Calculated properties

Compound, Symmetry, Case, Theory, Remark, Result
HZO, "Pc, No. 7", "C–Mg complex (C_O–Mg_Hf), polar orthorhombic phase, Hf and Zr in alternate (001) planes, charge -2, at a 3-fold site of O, C1 symmetry, local vibrational mode: the only one, mainly a stretch of O-C", RPBE at r²SCAN's lattice, "its lab check passed, but had no case like this", harmonic vibrational frequency 827 cm⁻¹
4H-silicon carbide, "P6₃mc, No. 186", "Si-site K, 4H, site Si_k, q = +1, 2S = 2, n_def = 1 × 10²⁰ cm⁻³, no phonon-carrier scattering", PBEsol (partly with r²SCAN force constants) + T-matrix and Boltzmann transport, "the same calculation in r2SCAN missed its lab check on dopants that give free carriers; the defect's scattering is probably a little low; leaves out scattering by the defect's spin or reorientation; from a small supercell, whose images affect the defect strongly", mean defect scattering rate of 2 THz phonons 4.0 ns⁻¹; mean defect scattering rate of 3 THz phonons 200 ns⁻¹; mean defect scattering rate of 4 THz phonons 200 ns⁻¹; mean defect scattering rate of 6 THz phonons 96 ns⁻¹; mean defect scattering rate of 8 THz phonons 150 ns⁻¹; mean defect scattering rate of 12 THz phonons 120 ns⁻¹
gas-phase ion-pair formation e⁻ + Ni(OH)(iPr-amd) → Ni(OH)⁻ + iPr-amd⁺ (rearranged) + e⁻, -, "iPr-amd: N,N'-diisopropylacetamidinato", PBE0-D3(BJ)//ωB97X-D3(BJ), not checked against measurements; a ground state's spin is unsure, thermodynamic threshold energy at 0 K 8.25 eV
amorphous SiO₂ with 4.1 OH groups per square nanometer, -, "reaction O-H* + O-POCl2* → (O)2POCl* + HCl (later ligand exchange; following O-H* + POCl3 → O-POCl2* + HCl; the grafted P is bonded to one O of the surface), lateral cell area of 1.45 nm²", r²SCAN+rVV10, this method missed its lab check on barriers; one patch of a glass that a learned potential made, "reaction barrier 1.92 eV; E_a,rev (from adsorbed products) 1.88 eV"
wurtzite ZnO, P63mc, "interstitial C, charge +1, 1 unpaired electron, no free-carrier scattering, 1e20 defects/cm³, averaged over directions", PBEsol (partly with r²SCAN force constants) + T-matrix and Boltzmann transport, "the same calculation in r2SCAN missed its lab check on dopants that give free carriers; the defect's scattering is probably a little low; leaves out scattering by the defect's spin or reorientation; from a small supercell, whose images affect the defect strongly; rough, as an atom is too loosely held to be harmonic", κ_L at 200 K 43.1 W m⁻¹ K⁻¹; κ_L at 400 K 22.4 W m⁻¹ K⁻¹; κ_L at 600 K 14.8 W m⁻¹ K⁻¹
hydroxylated anatase TiO₂ (001) facet with 4.7 singly coordinated OH groups per nm², -, "surface Ti atom (bonded to 5 O, and to N of the adsorbate; 1.4 Å below the adsorbate-free surface's top heavy atom) beside intact adsorbed HfCp(NMe2)3, areal coverage of 0.78 per square nanometer", r²SCAN on r²SCAN+rVV10 geometries, "the real surface's full reconstruction is left out; at best metastable, as a reacted form is lower; less sure, as electrons probably drifted into a level that the hole pulls down", "Ti Bader charge (core-hole state, incl. hole charge) 2.08 e"
amorphous Al2O3 on amorphous InGa3Zn2O8, -, "O vacancy (charge +2; 6.5 Å into the amorphous InGa3Zn2O8 from the interface; nearest its centre are O at 1.5 Å, Ga at 2.0 Å and In at 2.4 Å) in a stack", PBEsol on HSE06 geometries, atoms' shifts narrowly missed their lab check; one small model of the interface; includes a wider rearrangement of the stack; atoms move off their sites, "change in initial-state O 1s binding energy caused by the defect at one atom 1.5 Å from its centre 0.71 eV; change in initial-state Ga 2p binding energy caused by the defect at one atom 2.0 Å from its centre 1.07 eV; change in initial-state In 3d binding energy caused by the defect at one atom 2.4 Å from its centre 0.40 eV; change in initial-state Zn 2p binding energy caused by the defect at one atom 2.6 Å from its centre 0.89 eV; change in initial-state O 1s binding energy caused by the defect at one atom 2.7 Å from its centre 1.21 eV; initial-state ΔBE(O 1s) due to the defect (single atom, lower ΔBE of 2 site types 2.9 Å from defect center) 0.43 eV"
pentatitanium trisilicide, "P6₃/mcm, No. 193", "hop of a host Si atom into an adjacent Si vacancy, 3.97 Å hop along (0.39, 0.61, 0) in fractional coordinates", RPBE + a wind-force scattering model, "the same calculation in r2SCAN missed its lab check; may be far off, as the crystal has few carriers; not relaxed in its magnetic state; another atom leaves its site on the way; its sign is often wrong in transition metals", electron-wind coefficient K = Z*_wind ρ for current along the jump (negative for a push along the electron flow) 288 μΩ-cm
wurtzite gallium nitride, "P6₃mc, No. 186", "As–Fe complex (As_N–Fe_Ga), spin-5/2 center with charge +2, near-Cs symmetry", PBEsol on HSE06 geometries, a state with opposed spins is lower; not HSE06's ground state; not a gapped ground state in this method, total spin-up minus spin-down population of the As atoms 0.17 electrons; total spin-up minus spin-down population of the Fe atoms 3.15 electrons; total spin-up minus spin-down population of the Ga atoms 0.23 electrons; total spin-up minus spin-down population of the N atoms 1.45 electrons
gaseous CoCp(PMe3)⁺, -, "quartet, cation of: (cyclopentadienyl)(trimethylphosphine)cobalt", PBE0-D3(BJ)//ωB97X-D3(BJ), "the doublet is spin-contaminated, so the true gap may differ much", electronic spin-state splitting E_doublet − E_quartet 0.52 eV
SiON wet-etch step in which H₂F₃⁻ cleaves the Si-O bond of the model cluster Si(NH₂)₂(OH)-OSiH₃ in water, -, "3 additional explicit water molecules, 1 M etchant, associative mechanism", ωB97M-V/SMD//B3LYP-D4, this method missed its lab check, "G_rel of the 3rd intermediate (adduct, T = 25 °C, zero at isolated reactants) -95.7 kJ mol⁻¹; ΔG(isolated reactants → Si–O cleavage TS4) at 25 °C 0.7 kJ mol⁻¹; ΔG(separated reactants → product complex) at 25 °C -75.6 kJ mol⁻¹"
normal spinel magnesium aluminate, -, Al-site P, DD-RSH-CAM, a further charge may be stable, most positive thermodynamically stable charge state 2 e; lowest stable charge state 0.00 e
CuAl2, I4/mcm, "free-standing 1.12 nm thick (101) film, 18 atomic layers, both faces Al-terminated and cut 0.34 Å above the next Cu layer, with 4.3 O atoms/nm² adsorbed in an ordered layer on the top face", PBEsol on rescaled r²SCAN geometries, this method missed its lab check on elements' work functions, (Φ_top + Φ_bottom)/2 4.72 eV
"RuCp2 adsorbed on AlN(10-10), with one NH2 on each top Al and one H on each top N", -, "molecular adsorption, coverage 1.08 nm⁻²", RPBE-D3//r²SCAN+rVV10, not checked against measurements, "E_slab+ads − E_slab − E_ads,free -0.60 eV"
Ag at the (11-24)[1-100] symmetric tilt grain boundary in hcp Ru, -, "substituting for Ru, 3.1 solute atoms per nm²", DFT (r2SCAN), -, "closest Ag-Ru approach 2.79 Å; net Bader charge of the Ag solute atom -0.09 e; GB expansion along the plane normal, referenced to the clean GB 0.09 Å"
interstitial H near the interface of HfO2 on In-terminated InAs(001), -, "1.3 Å into the InAs from interface 1, the upper cation-terminated (001) face of InAs against HfO2, bonded to 1 O at charge +1, bonded to 1 O at charge -1", DFT (r2SCAN), "one site in one model; one charge is only metastable; the H stays a proton, with its electrons on the stack's own atoms; its depth differs with its charge; the same calculation in HSE06 missed its lab check", (+1/-1) charge transition level above the VBM of InAs 0.74 eV; (0/-1) charge transition level above the VBM of InAs -0.72 eV
solid Ni(thd)2(phen), -, "molecular crystal in P1̄ with Z = 2 in the primitive cell, ordered approximant of a disordered structure", rev-vdW-DF2, this method missed its lab check on differences between like compounds; this functional's sublimation energies depend on the pseudopotentials, sublimation energy excluding zero-point and thermal contributions 187.1 kJ mol⁻¹; estimated sublimation enthalpy ΔH_sub at 298 K (static ΔE_sub − 2RT) 182.1 kJ mol⁻¹; crystal dissociation energy into unrelaxed monomers 200.3 kJ mol⁻¹; energy of the gas-phase optimised molecule relative to the isolated molecule in its crystal conformation -13.2 kJ mol⁻¹
zinc-blende indium phosphide, -, "In-site Os, spin state with total moment 0 μB for defect charge +1 and 1 μB for defect charge 0", HISS, "from an extrapolated curve; such barriers missed their lab check, and real ones can be far lower", "ΔE_b for electron capture, q = +1 (classical, from potential energy curves along the configuration coordinate) 0.21 eV"
Co monomer on a monolayer of Cu strained pseudomorphically to Pt(111), -, -, r²SCAN+rVV10, it's partly embedded in the top layer; the added element's arrangement is assumed, energy change when the adatom swaps with a surface atom -0.336 eV
gaseous La(NH2)(OiPr)2, -, name: amidodiisopropoxolanthanum, binary-encounter-Bethe (BEB) theory on Hartree-Fock orbitals with an ωB97M-V threshold, not checked against measurements, electron-impact ionisation rate coefficient for Maxwellian electrons at kT = 2 eV 6.6e-16 m³/s; electron-impact ionisation rate coefficient for Maxwellian electrons at kT = 3 eV 5.1e-15 m³/s; electron-impact ionisation rate coefficient for Maxwellian electrons at kT = 5 eV 3.3e-14 m³/s; electron-impact ionisation rate coefficient for Maxwellian electrons at kT = 10 eV 1.8e-13 m³/s
reaction of Ni(CH₂CHCH₂)₂ with CH₃CH₂OH to form Ni(CH₂CHCH₂)(CH₃CH₂O) and CH₃CHCH₂ in the gas phase, -, -, ωB97X-D3(BJ), -, ΔS_rxn at 298 K and 1 bar 31.5 J/(mol K); zero-point vibrational energy contribution to the heat of reaction -2.1 kJ mol⁻¹
"hydroxylated monoclinic HfO2(001), with 7.6 bridging OH per nm²", -, "band of the O-H stretch of hydrogen-bonded OH bonded to two Hf (the lower in wavenumber of 2 such; one mode per cell) at the reacting site before the step O-H* + O-HfCl3* → (O)2HfCl2* + HCl (earlier: HfCl4 binds at O-H and loses Cl as HCl; one surface proton had also moved), 1.1 nm² cell", r²SCAN+rVV10, such values missed their lab check in r2SCAN+rVV10, harmonic frequency 3154 cm⁻¹; harmonic frequency of the deuterated isotopologue (D replacing H) 2299 cm⁻¹
reaction Ir(C2H4)2(acac)* + O* → Ir(C2H4)2* + CH3C(O)2CHC(CH3)O* on Ir(111) precovered with 7.4 O per nm², -, "1.61 nm² cell, acac: acetylacetonate", r²SCAN+rVV10//rev-vdW-DF2, "the same calculation in rev-vdW-DF2 missed its lab check on clean surfaces' barriers; only an estimate, as no saddle converged", "E_TS − E_IS, with the reactants adsorbed separately as the initial state 2.22 eV"
"N substituting for O, with H added, near the a-HfO₂/a-In₂O₃ interface", -, 2.3 Å from interface 1 on the amorphous In₂O₃ side, HISS, one site in one model; the glass itself may hold the carrier; the passivant doesn't stay bonded at the defect; includes a wider rearrangement of the stack; its depth differs with its charge; the same calculation in HSE06 missed its lab check, thermodynamic transition level ε(+6/0) relative to the valence band maximum of amorphous In₂O₃ 2.34 eV
hydroxylated α-Al₂O₃(0001) surface with 5.1 terminal and 5.1 bridging OH groups per nm², -, "C atom (bonded to O and 2 C; one of 2 alike) of intact adsorbed acetylacetone (enol), areal coverage of 0.73 per square nanometer", PBEsol ΔSCF on r²SCAN+rVV10 geometries, "not checked against measurements; a bond of the surface opens; less sure, as electrons probably drifted into a level that the hole pulls down", "C 1s BE shift vs. C bound to O and 2 C in Hacac vapor, r(C–O) 1.25 Å, r(C–C) 1.43–1.50 Å 0.67 eV"
OH-terminated bixbyite Y₂O₃(111) with a bridging OH density of 3.1 nm⁻², -, "surface Y atom (bonded to 6 O, and to Cl of the adsorbate; 1.4 Å below the adsorbate-free surface's top heavy atom) beside the adsorbed product of the step O-H* + TiCl4 → O-TiCl3* + HCl, areal coverage of 0.52 per square nanometer", HSE06 ΔSCF on r²SCAN+rVV10 geometries, "its lab check passed, but had no case like this; its calibration, in a metal, may not carry over; the product may have lower forms; less sure for a transition metal in a compound", BE(Y 3d5/2) relative to E_vac of the surface prior to adsorption (single-line experimental calibration) 160.69 eV
N₂ on the bare (0001) facet of hexagonal La₂O₃, -, "molecular adsorption, coverage 0.83 nm⁻²", RPBE-D3//r²SCAN+rVV10, -, "E_slab+ads − E_slab − E_ads,free -0.13 eV"
clean (100) surface of TiN, -, "one impact of a neutral 50 eV Ar atom, incident at 30° from the normal, on a line that passes 0.06 Å from N at the top and 1.98 Å from Ti 0.2 Å below the top, slab at 0 K, depths below the host's highest atom, negative above it", r²SCAN molecular dynamics, "one trajectory, not a mean", PE gain (t = 26.3 fs) 18.48 eV; PE gain (t = 27.5 fs) 19.57 eV; PE gain (t = 62.8 fs) 31.89 eV; PE gain (t = 150.7 fs) 24.05 eV; PE gain (t = 193.5 fs) 19.20 eV; PE gain (t = 219.7 fs) 20.17 eV
osmium, "P6₃/mmc, No. 194", under [21̄1̄0] uniaxial tensile stress, RPBE, -, true tensile stress σ at ε = 1% 5.87 GPa; true tensile stress σ at ε = 2.5% 13.6 GPa; true tensile stress σ at ε = 5% 23.7 GPa; true tensile stress σ at ε = 7.5% 30.9 GPa; true tensile stress σ at ε = 10% 35.1 GPa; true tensile stress σ at ε = 12.5% 36.1 GPa
interstitial hydrogen near the interface between amorphous La₂O₃ and the underlying amorphous SiO₂, -, "interface 1, depth 4.0 Å into a-La₂O₃, CN(La) = 1 and CN(O) = 1 for charge +1, CN(La) = 3 for charge -1", DFT (r2SCAN), one site in one model; shallow levels aren't counted; includes a wider rearrangement of the stack, "q(E_F = E_VBM), a-La₂O₃ 1 e; thermodynamically stable charge state for E_F at the a-La₂O₃ CBM -1 e"
decomposition of surface-bound MoO₂I₂ to surface-bound MoOI₂ and O on Mo(321) with 7.2 coadsorbed CH₃ per nm², -, lateral cell area: 1.11 nm², harmonic transition-state theory on RPBE//rev-vdW-DF2, "the layer rearranges into a higher form than its reference, and a lower one may exist; the saddle has no imaginary mode on a rigid slab; the search may have missed a lower arrangement of the layer; may be too fast, as any rise to the separated fragments isn't counted", log10 of the forward rate constant in s⁻¹ at 200 °C 4.8; log10 of the forward rate constant in s⁻¹ at 300 °C 6.1; log10 of the forward rate constant in s⁻¹ at 400 °C 7.1
Re(0001) with a terrace Cl density of 3.8 per nm², -, "etch step *ReCl2 + *Cl → ReCl3(g) (the Re is an adatom, and takes Cl from the terrace), A = 1.05 nm² per surface cell", rev-vdW-DF2//r²SCAN+rVV10, not checked against measurements; a lower path may exist; the products lie above the transition state; the saddle covers only part of the step; the saddle may be that of another motion, activation energy E_a 0.42 eV